Calculated properties

formula	space group	system	theory	remark	result
Ca12AgV7O32	P1	-	r2SCAN meta-GGA	-	net magnetic moment μ 0.00 μ_B/atom
perovskite HoCrO3	-	-	r2SCANh	-	formation enthalpy -3.30 eV/atom
K2GeTe3	C2/m	-	r2SCAN meta-GGA	-	crystal density 3.69 g/cm3; E_hull (compound itself excluded from the hull) 31 meV/atom; cohesive energy of the solid 2.81 eV/atom
KTaWO6	Ima2	-	r2SCAN meta-GGA	-	formation enthalpy -2.69 eV/atom
SrInBi	P4/nmm	-	r2SCAN+rVV10	-	bulk modulus B 25 GPa
A15 V3Ir	Pm-3n	-	r2SCAN+rVV10	-	bulk modulus B 263 GPa
alpha-SrTa2O6(201)	-	-	band alignment in G0W0 (on r2SCAN's bands)	-	G0W0 ionization potential 7.57 eV; EA (G0W0, most stable surface) 2.22 eV
Ag2Ta4O11	R-3c	-	r2SCAN meta-GGA	-	bulk modulus B 187 GPa
Ti4PN2	Cmcm	-	r2SCAN meta-GGA	-	cell volume per atom 11.8 Å³/atom
Bi8In7AlO24	P1	-	r2SCANh	-	formation enthalpy -1.59 eV/atom
Y4N3	R-3m	-	r2SCAN meta-GGA	-	crystal density 5.42 g/cm3; E_hull (compound itself excluded from the hull) 18 meV/atom; cohesive energy of the solid 6.07 eV/atom; electronic DOS g(EF) 0.25 per eV per atom
Co10AlB3	Fm-3m	-	r2SCAN meta-GGA	-	net magnetic moment μ 0.90 μ_B/atom
Zn26SnO27	F-43m	-	a fit to the RPA's screening (on r2SCAN's bands)	-	range-separation parameter μ 1.29 Å⁻¹
AlTi4N3	P63/mmc	(10-10) surface	r2SCAN meta-GGA	-	surface energy σ 1.92 J/m^2
CdAlSbS	R3m	-	r2SCAN meta-GGA	-	cell volume per atom 27.3 Å³/atom
Ga16WTe8Se31(20-1)	Cm	-	r2SCAN meta-GGA	may be polar	surface energy σ 0.17 J/m^2